compound; space group; case; theory; substitutional energy [eV]
Co8RuS8; I4/mmm, No. 139; Se-for-S substitution (SeS) (4-fold site), sublattice concentration 1/16; DFT (PBEsol); 0.78